1. phosphorus solute at the Σ3[1-10](111) symmetrical tilt grain boundary in body-centered cubic molybdenum, segregation site: most compressed Mo, boundary area per solute atom = 0.69 nm²: r2SCAN (remark: this method missed its lab check) energy of the segregated solute minus that of the solute on a substitutional site in bulk Mo -1.79 eV